Task: estimate the HSE06 result for the (Beᵢ–P_N) defect complex in wurtzite GaN (space group P6₃mc) (charge +1, spin 1/2, about Cs symmetry, nucleus: Ga with 4 N at 1.94 to 2.09 Å and 1 Be at 2.40 Å, 2.4 Å from the atom with the most spin, mean of 2 alike) (remark: this charge is never the stable one; the isotropic part lacks core polarization).
Answer: A_iso(⁶⁹Ga) 11.9 MHz and axial hyperfine coupling constant b of ⁶⁹Ga (with A∥ = a + 2b) 17.1 MHz

Task: estimate the r2SCAN on HSE06 geometries result for the (Fᵢ–Ga_Si) defect complex in 4H-SiC (4H polytype, charge -1, spin 1/2, on the hexagonal site of Si, about C1 symmetry, nucleus: Ga with 3 C at 1.93 to 2.00 Å and 1 F at 1.95 Å, part of the defect, 2.51 Å from the atom with the most spin) (remark: this charge is never the stable one; the isotropic part lacks core polarization; in a test radical the isotropic part was over 25% off the all-electron value).
Answer: A_iso(⁶⁹Ga) -78.3 MHz and axial hyperfine coupling constant b of ⁶⁹Ga (with A∥ = a + 2b) 16.5 MHz

Task: estimate the r2SCAN on HSE06 geometries result for the (Be_Ga–As_Ga) defect complex in zincblende GaAs (space group F4̄3m) (charge 0, spin 1/2, about Cs symmetry, nucleus: Ga with 4 As at 2.45 to 2.46 Å, 14.16 Å from the atom with the most spin) (remark: the isotropic part lacks core polarization; in a test radical the isotropic part was over 25% off the all-electron value).
Answer: A_iso(⁶⁹Ga) 34.8 MHz and axial hyperfine coupling constant b of ⁶⁹Ga (with A∥ = a + 2b) -0.49 MHz

Task: estimate the PBEsol on HSE06 geometries result for a Rh_Ga center in monoclinic Ga₂O₃ (charge +1, spin 1/2, on the Ga site with 6 O at a mean 2.00 Å, about Cs symmetry, nucleus: Ga with 6 O at 1.92 to 2.13 Å, 3.12 Å from the atom with the most spin, mean of 2 alike) (remark: the isotropic part lacks core polarization).
Answer: A_iso(⁶⁹Ga) 17.8 MHz and axial hyperfine coupling constant b of ⁶⁹Ga (with A∥ = a + 2b) 1.12 MHz

Q: What does HSE06 give for the (N_O–N_O) defect complex in ZnGaInO₄ (space group P2/m) (Ga and Zn ordered in rows, charge +1, spin 1/2, on the O site with 2 Ga and 2 Zn at a mean 1.99 Å and the O site with 2 Ga and 2 Zn at a mean 1.99 Å, about C2h symmetry, nucleus: Ga with 5 O at 1.88 to 2.16 Å, 3.55 Å from the atom with the most spin, mean of 4 alike) (remark: the isotropic part lacks core polarization)?
A: The A_iso(⁶⁹Ga) is -2.99 MHz and the axial hyperfine coupling constant b of ⁶⁹Ga (with A∥ = a + 2b) is 0.33 MHz.

Q: What does DD-PBE0 on HSE06 geometries give for the (Kᵢ–Ga_Si) defect complex in α-quartz SiO₂ (charge +1, spin 1/2, about C1 symmetry, nucleus: Ga with 4 O at 1.75 to 1.93 Å, part of the defect, 1.93 Å from the atom with the most spin) (remark: HSE06, which gave the structure, may spread the hole too far; the isotropic part lacks core polarization)?
A: The A_iso(⁶⁹Ga) is -77.4 MHz and the axial hyperfine coupling constant b of ⁶⁹Ga (with A∥ = a + 2b) is -1.70 MHz.

Task: estimate the DD-PBE0 on HSE06 geometries result for the (Zn_Al–Ga_Al) defect complex in corundum (Al₂O₃) (charge +1, spin 1, about C1 symmetry, nucleus: Ga with 6 O at 1.88 to 2.08 Å, part of the defect, 4.92 Å from the atom with the most spin) (remark: HSE06, which gave the structure, may spread the hole too far; the isotropic part lacks core polarization).
Answer: A_iso(⁶⁹Ga) -15.1 MHz and axial hyperfine coupling constant b of ⁶⁹Ga (with A∥ = a + 2b) 0.55 MHz

Q: What does r2SCAN on HSE06 geometries give for the (Hᵢ–V_Ga) defect complex in cubic GaP (charge -1, spin 1/2, about Cs symmetry, nucleus: Ga with 4 P at 2.34 to 2.39 Å, 5.83 Å from the atom with the most spin, mean of 2 alike) (remark: the isotropic part lacks core polarization; in a test radical the isotropic part was over 25% off the all-electron value)?
A: The A_iso(⁶⁹Ga) is 31.6 MHz and the axial hyperfine coupling constant b of ⁶⁹Ga (with A∥ = a + 2b) is 4.79 MHz.